crystal, system, functional, remark, ¹⁷O quadrupole coupling C_Q (eQV_zz/h) [MHz]
low-density amorphous InGaZnO₄ (5.53 g/cm³), "O atom (bonded to 1 Ga and 2 Zn; 3.23 Å from the defect) at interstitial H (charge -1; as H on metal; nearest metals Zn at 1.7 Å, Zn at 1.7 Å, Ga at 3.3 Å, Zn at 3.5 Å and In at 3.7 Å)", HSE06 on r²SCAN geometries, such values missed their lab check; a learned potential made the glass; usually not the lowest form at this charge, 5.82